Within PBEsol+DMFT, NbPt$_{12}$Ti$_{2}$V in I4/mmm, no. 139 is found to have a largest long-lived d-shell local moment in the paramagnetic state of 2.284 Bohr magnetons and a maximum equal-time d-shell moment of 2.677 Bohr magnetons.

A neutral vacancy on the O sublattice ($\mathrm{V_{O}}$) (site 3 of 6) in HfO$_{6}$Ti$_{2}$ in P1, no. 1 (simulation box of 36 atoms) was studied in PBEsol+DMFT, where its largest long-lived d-shell local moment in the paramagnetic state equals 0.893 Bohr magnetons and its maximum equal-time d-shell moment equals 1.357 Bohr magnetons.

Within PBEsol+DMFT, substitutional Pb on the Al site ($\mathrm{Pb_{Al}}$) in Al$_{2}$Co$_{2}$Ti in I4/mmm, no. 139 (site fraction 1/10) is found to have a largest long-lived d-shell local moment in the paramagnetic state of 0.654 Bohr magnetons and a maximum equal-time d-shell moment of 1.661 Bohr magnetons.

Within PBEsol+DMFT, substitutional Hf on the Sc site ($\mathrm{Hf_{Sc}}$) in Heusler Co$_{2}$ScSn (site fraction 1/8) is found to have a largest long-lived d-shell local moment in the paramagnetic state of 0.484 Bohr magnetons and a maximum equal-time d-shell moment of 1.423 Bohr magnetons.

Substitutional Hf on the Nb site ($\mathrm{Hf_{Nb}}$) (site 2 of 5) in CCrN$_{5}$Nb$_{5}$ in Pm, no. 6 (site fraction 1/10) was studied in PBEsol+DMFT (remark: not the ground state), where its largest long-lived d-shell local moment in the paramagnetic state equals 3.105 Bohr magnetons and its maximum equal-time d-shell moment equals 3.358 Bohr magnetons.

The (001) face of In$_{2}$PdZr in Cmcm, no. 63 (film 6.9 angstroms in thickness) was studied in PBEsol+DMFT, where its largest long-lived d-shell local moment in the paramagnetic state equals 0.015 Bohr magnetons, its maximum equal-time d-shell moment equals 0.724 Bohr magnetons and its quasiparticle mass enhancement factor m*/m$_{b}$ equals 1.006.

Within PBEsol+DMFT, AgO$_{3}$Pd in Cmmm, no. 65 is found to have a largest long-lived d-shell local moment in the paramagnetic state of 0.028 Bohr magnetons and a maximum equal-time d-shell moment of 1.142 Bohr magnetons.

Within PBEsol+DMFT, Co$_{5}$Cu$_{2}$Ru in P-6m2, no. 187 is found to have a largest long-lived d-shell local moment in the paramagnetic state of 0.867 Bohr magnetons and a maximum equal-time d-shell moment of 1.648 Bohr magnetons.

Within PBEsol+DMFT, F$_{6}$HPd in C2/m, no. 12 is found to have a largest long-lived d-shell local moment in the paramagnetic state of 0.586 Bohr magnetons and a maximum equal-time d-shell moment of 1.326 Bohr magnetons.

Within PBEsol+DMFT, CoCu$_{2}$Ni$_{2}$ in P-3m1, no. 164 is found to have a largest long-lived d-shell local moment in the paramagnetic state of 0.987 Bohr magnetons, a maximum equal-time d-shell moment of 1.662 Bohr magnetons and a quasiparticle mass enhancement factor m*/m$_{b}$ of 2.312.

A neutral vacancy on the Al sublattice ($\mathrm{V_{Al}}$) in Al$_{2}$CLaMn$_{2}$ in P4/mmm, no. 123 (simulation box of 24 atoms) was studied in PBEsol+DMFT, where its largest long-lived d-shell local moment in the paramagnetic state equals 1.674 Bohr magnetons and its maximum equal-time d-shell moment equals 2.494 Bohr magnetons.

Within PBEsol+DMFT, the (110) face of AlNbTiW in F-43m, no. 216 (film 4.5 angstroms in thickness) is found to have a largest long-lived d-shell local moment in the paramagnetic state of 0.215 Bohr magnetons, a maximum equal-time d-shell moment of 1.759 Bohr magnetons and a quasiparticle mass enhancement factor m*/m$_{b}$ of 1.134.

Within PBEsol+DMFT, ordered Sr$_{0.5}$Ca$_{2.5}$V$_{2}$O$_{7}$ in Amm2, no. 38 is found to have a largest long-lived d-shell local moment in the paramagnetic state of 0.481 Bohr magnetons, a maximum equal-time d-shell moment of 1.602 Bohr magnetons and a quasiparticle mass enhancement factor m*/m$_{b}$ of 1.646.

Ba$_{2}$F$_{2}$O$_{2}$Pd in I4/mmm, no. 139 was studied in PBEsol+DMFT, where its largest long-lived d-shell local moment in the paramagnetic state equals 0.059 Bohr magnetons and its maximum equal-time d-shell moment equals 0.828 Bohr magnetons.

Substitutional Mo on the Sc site ($\mathrm{Mo_{Sc}}$) (next to 3 C) in C$_{3}$OSc$_{8}$ in R-3m, no. 166 (site fraction 1/16) was studied in PBEsol+DMFT, where its largest long-lived d-shell local moment in the paramagnetic state equals 0.152 Bohr magnetons and its maximum equal-time d-shell moment equals 1.776 Bohr magnetons.

Within PBEsol+DMFT, Ba$_{2}$CuO$_{4}$ in Fmmm, no. 69 is found to have a largest long-lived d-shell local moment in the paramagnetic state of 0.038 Bohr magnetons, a maximum equal-time d-shell moment of 0.886 Bohr magnetons and a quasiparticle mass enhancement factor m*/m$_{b}$ of 1.069.

Substitutional Mn on the Co site ($\mathrm{Mn_{Co}}$) (site 1 of 2) in Co$_{3}$Ru$_{7}$ in P-6m2, no. 187 (11.1% Mn-doped) was studied in PBEsol+DMFT, where its largest long-lived d-shell local moment in the paramagnetic state equals 1.224 Bohr magnetons and its maximum equal-time d-shell moment equals 2.473 Bohr magnetons.

CoF$_{6}$LiMgNa in R3, no. 146 was studied in PBEsol+DMFT, where its largest long-lived d-shell local moment in the paramagnetic state equals 2.932 Bohr magnetons and its maximum equal-time d-shell moment equals 2.943 Bohr magnetons.

O$_{3}$VZn in Cmcm, no. 63 was studied in PBEsol+DMFT, where its largest long-lived d-shell local moment in the paramagnetic state equals 1.012 Bohr magnetons and its maximum equal-time d-shell moment equals 1.590 Bohr magnetons.

Within PBEsol+DMFT, substitutional K on the Cs site ($\mathrm{K_{Cs}}$) in ClCs$_{2}$I$_{5}$Nb in I4mm, no. 107 (25% K-doped) is found to have a largest long-lived d-shell local moment in the paramagnetic state of 0.990 Bohr magnetons and a maximum equal-time d-shell moment of 1.724 Bohr magnetons.

Within PBEsol+DMFT, a neutral Li interstitial in CoNiCr4S8 in I-4m2 (28-atom cell) is found to have a largest long-lived d-shell local moment in the paramagnetic state of 2.821 Bohr magnetons and a maximum equal-time d-shell moment of 3.126 Bohr magnetons.

Within PBEsol+DMFT, ordered VCl$_{1.5}$Br$_{1.5}$ in P-62m, no. 189 is found to have a largest long-lived d-shell local moment in the paramagnetic state of 1.970 Bohr magnetons and a maximum equal-time d-shell moment of 2.291 Bohr magnetons.

Substitutional Ni on the Ti site ($\mathrm{Ni_{Ti}}$) in L12 Pd$_{3}$Ti (site fraction 1/8) was studied in PBEsol+DMFT, where its largest long-lived d-shell local moment in the paramagnetic state equals 0.927 Bohr magnetons and its maximum equal-time d-shell moment equals 1.597 Bohr magnetons.

The (101) face of As$_{2}$CsRh$_{2}$ in I4/mmm, no. 139 (film 11.5 angstroms in thickness) was studied in PBEsol+DMFT, where its largest long-lived d-shell local moment in the paramagnetic state equals 0.141 Bohr magnetons, its maximum equal-time d-shell moment equals 1.225 Bohr magnetons and its quasiparticle mass enhancement factor m*/m$_{b}$ equals 1.113.

IrRh2In4 in R-3m was studied in PBEsol+DMFT, where its largest long-lived d-shell local moment in the paramagnetic state equals 0.068 Bohr magnetons, its maximum equal-time d-shell moment equals 1.125 Bohr magnetons and its quasiparticle mass enhancement factor m*/m$_{b}$ equals 1.064.

Substitutional Hf on the Sc site ($\mathrm{Hf_{Sc}}$) (10-fold site) in PdSc$_{2}$Zn$_{5}$ in P2$_{1}$/m, no. 11 (site fraction 1/8) was studied in PBEsol+DMFT, where its largest long-lived d-shell local moment in the paramagnetic state equals 0.000 Bohr magnetons and its maximum equal-time d-shell moment equals 0.709 Bohr magnetons.

Within PBEsol+DMFT, substitutional Sb on the Ti site ($\mathrm{Sb_{Ti}}$) in corundum-type O$_{3}$Ti$_{2}$ (site fraction 1/16) is found to have a largest long-lived d-shell local moment in the paramagnetic state of 0.395 Bohr magnetons and a maximum equal-time d-shell moment of 1.414 Bohr magnetons.

Co4Pd3Pt in Cm was studied in PBEsol+DMFT, where its largest long-lived d-shell local moment in the paramagnetic state equals 1.565 Bohr magnetons, its maximum equal-time d-shell moment equals 1.877 Bohr magnetons and its quasiparticle mass enhancement factor m*/m$_{b}$ equals 3.956.

Within PBEsol+DMFT, BaIrRhO6 in P312 is found to have a largest long-lived d-shell local moment in the paramagnetic state of 0.038 Bohr magnetons and a maximum equal-time d-shell moment of 1.282 Bohr magnetons.

A neutral vacancy on the Co sublattice ($\mathrm{V_{Co}}$) in CoGa$_{2}$Mn in I4/mmm, no. 139 (simulation box of 32 atoms) was studied in PBEsol+DMFT, where its largest long-lived d-shell local moment in the paramagnetic state equals 2.661 Bohr magnetons and its maximum equal-time d-shell moment equals 2.994 Bohr magnetons.

Ti$_{3}$Zn in Pm-3m, no. 221 was studied in PBEsol+DMFT, where its largest long-lived d-shell local moment in the paramagnetic state equals 0.265 Bohr magnetons, its maximum equal-time d-shell moment equals 1.720 Bohr magnetons and its quasiparticle mass enhancement factor m*/m$_{b}$ equals 1.288.

Within PBEsol+DMFT, substitutional C on the N site ($\mathrm{C_{N}}$) (site 5 of 8) in Cr$_{2}$N$_{4}$NbTi in P1, no. 1 (site fraction 1/16) is found to have a largest long-lived d-shell local moment in the paramagnetic state of 2.558 Bohr magnetons and a maximum equal-time d-shell moment of 2.858 Bohr magnetons.